Task: estimate the PBEsol result for the (001) Pd<sub>7</sub>InSb<sub>2</sub>As<sub>2</sub> surface (C2/m, No. 12) (15.1 Å thick film).
Answer: surface energy 1.25 J m⁻²

Task: estimate the PBEsol result for the (11-20) TaW<sub>3</sub>N<sub>4</sub> surface (P-6m2, No. 187) (5.7 Å thick film).
Answer: density of states N(E) averaged over approximately E<sub>F</sub> ± 0.2 eV 0.488 states/eV per atom

Task: estimate the HSE06 result for MnCo<sub>10</sub>Ni (Pmm2, No. 25) (remark: doubtful).
Answer: average volume per atom 12.2 Å3/atom

Q: What does PBEsol give for the (110) surface of TaNb2Mo3 (P4/mmm) (4.5 Å film)?
A: The E<sub>vac</sub> − E<sub>F</sub> is 4.54 eV.

Task: estimate the r2SCAN result for Sn incorporated on the vanadium sublattice in TaVO<sub>5</sub> (P4/nmm, No. 129) (1 in every 4 substituted).
Answer: total spin moment per cell 0.999 Bohr magnetons and highest spin moment of any atom 0.082 Bohr magnetons

Task: estimate the r2SCAN+SOC result for a neutral Al-on-Nb antisite defect (next to 4 Nb and 12 V) in Nb<sub>3</sub>V<sub>8</sub>Al (P3m1, No. 156) (36 atoms/cell).
Answer: density of states N(E) averaged over approximately E<sub>F</sub> ± 0.4 eV 1.134 states/eV per atom

Q: What does r2SCAN+SOC give for TaWGe<sub>2</sub>Si<sub>2</sub> (P4/mmm, No. 123)?
A: The density of states N(E) averaged over approximately E<sub>F</sub> ± 0.4 eV is 0.225 states/eV per atom.

Q: What does PET-MAD-S 1.6 (machine-learned potential) give for Zr6PdSe2 (P-62m)?
A: The lowest optical phonon frequency at Γ (imaginary shown as negative) is 83.10 cm^-1.

Task: estimate the r2SCAN+D3(BJ) result for the (11-20) SrZnSi surface (P6<sub>3</sub>/mmc, No. 194) (6.4 Å thick film).
Answer: density of states N(E) averaged over approximately E<sub>F</sub> ± 0.2 eV 0.394 states/eV per atom

Q: What does HISS+SOC give for HfRuPtSi<sub>2</sub> (I-4m2, No. 119)?
A: The density of states N(E) averaged over approximately E<sub>F</sub> ± 0.2 eV is 0.267 states/eV per atom.

Q: What does TASK give for Cd incorporated on the Ag sublattice in Cs<sub>3</sub>K<sub>2</sub>AgSb<sub>2</sub> (R-3m, No. 166) (1 in every 4 substituted)?
A: The calculated width of the largest electronic gap close to E<sub>F</sub> is 1.942 eV and the calculated energy of the lowest unoccupied state relative to the highest occupied state is 0.000 eV.

Task: estimate the MACE-MPA-0 (machine-learned potential) result for the (101) surface of La4PdNi (P4/mcc) (9.5 Å film).
Answer: surface energy 0.61 J m⁻²

Q: What does r2SCAN give for the (100) AgIn surface (P2<sub>1</sub>/m, No. 11) (9.7 Å thick film)?
A: The E<sub>vac</sub> − E<sub>F</sub> is 4.18 eV.

Q: What does PET-OMat-S (machine-learned potential) give for Zr4Nb4Ni (I4/mmm) (remark: doubtful: the cell and its end members may not have kept one structure)?
A: The ΔH<sub>mix</sub> relative to Zr<sub>8</sub>Ni (I4/mmm) and Nb<sub>8</sub>Ni (I4/mmm) is 123.4 meV atom⁻¹.

Q: What does PET-OMat-S (machine-learned potential) give for Hf<sub>5</sub>MoN<sub>6</sub> (P-62m, No. 189)?
A: The formation enthalpy is -1.54 eV per atom.

Q: What does LC-ωPBE give for a substitutional Mg dopant in trigonal Se (P3<sub>1</sub>21, No. 152) (1.85% Mg-doped)?
A: The calculated width of the largest electronic gap close to E<sub>F</sub> is 6.017 eV and the calculated energy of the lowest unoccupied state relative to the highest occupied state is 6.017 eV.
In the lab, undoped Se (gray, helical chains, P3121) shows a band gap of 1.84 eV.

Q: What does PBEsol give for the (11-20) SrLaTeSe surface (R3m, No. 160) (4.4 Å thick film)?
A: The surface energy is 0.73 J m⁻².

Q: What does BEEF-vdW give for In<sub>2</sub>AlPAs<sub>2</sub> (Pm, No. 6)?
A: The strong-absorption edge at α = 10 × 10⁴ cm⁻¹ is 2.001 eV, the R(589 nm) is 37.60 %, the index of refraction at 589 nm is 4.073, the k at 589 nm is 0.612, the index of refraction at 193 nm is 1.066 and the k at 193 nm is 2.470.

Task: estimate the r2SCAN result for the (100) SrZnO<sub>2</sub> surface (Pnma, No. 62) (5.8 Å thick film).
Answer: ionisation energy 5.23 eV

Q: What does r2SCAN give for Sn incorporated on the In sublattice in AgInS<sub>2</sub> (R3m, No. 160) (25% Sn-doped)?
A: The calculated energy of the lowest unoccupied state relative to the highest occupied state is 0.000 eV.

Task: estimate the HSE06 result for the (11-20) Hf<sub>3</sub>Co<sub>2</sub>NiSi<sub>3</sub> surface (P3m1, No. 156) (7.9 Å thick film).
Answer: E<sub>vac</sub> − E<sub>F</sub> 3.83 eV

Task: estimate the r2SCAN result for the (110) Pd<sub>5</sub>Au<sub>4</sub>Bi surface (P4/mmm, No. 123) (9.5 Å thick film).
Answer: E<sub>vac</sub> − E<sub>F</sub> 4.91 eV

Q: What does r2SCAN give for the (11-20) Tl<sub>3</sub>AsSe<sub>3</sub> surface (R3m, No. 160) (9.8 Å thick film)?
A: The ionisation energy is 4.83 eV.

Q: What does MACE-MPA-0 (machine-learned potential) give for Sn substituting for In (next to 2 As and 2 P) in In3Ga2P4As (I-4m2) (1 in 9)?
A: The ΔE<sub>sub</sub> is 0.63 eV.

Q: What does r2SCAN give for Re incorporated on the W sublattice in WCrMn<sub>4</sub> (F-43m, No. 216) (1 in every 4 substituted)?
A: The ΔE<sub>sub</sub> is -0.34 eV.

Task: estimate the r2SCAN+rVV10+SOC result for Hf incorporated on the Al sublattice in B2 NiAl (Pm-3m, No. 221) (3.12% Hf-doped).
Answer: density of states N(E) averaged over approximately E<sub>F</sub> ± 0.4 eV 0.426 states/eV per atom

Q: What does rVV10 give for a sheet of Bi2Sb4STe8 (Cm) (1 layer)?
A: The CBM depth below vacuum is 4.64 eV.

Task: estimate the TASK result for the neutral Ga self-interstitial in InGa<sub>5</sub>P<sub>4</sub>As<sub>2</sub> (C222, No. 21) (24 atoms/cell).
Answer: calculated width of the largest electronic gap close to E<sub>F</sub> 0.416 eV and calculated energy of the lowest unoccupied state relative to the highest occupied state 0.000 eV

Q: What does PBEsol give for Cu2ZnGa2Se3S2 (Cm)?
A: The average volume per atom is 20.3 Å3/atom.

Q: What does HSE06 give for the (010) surface of LiMnF4 (P21/c) (4.6 Å film)?
A: The ionisation energy is 9.53 eV.

Q: What does HSE06 give for the (010) Li<sub>5</sub>NBr<sub>2</sub> surface (Immm, No. 71) (12.0 Å thick film)?
A: The calculated energy band gap is 2.14 eV.

Task: estimate the r2SCAN+rVV10 result for the (100) HfFe<sub>4</sub>Ge<sub>2</sub> surface (P4<sub>2</sub>/mnm, No. 136) (3.5 Å thick film).
Answer: E<sub>vac</sub> − E<sub>F</sub> 4.36 eV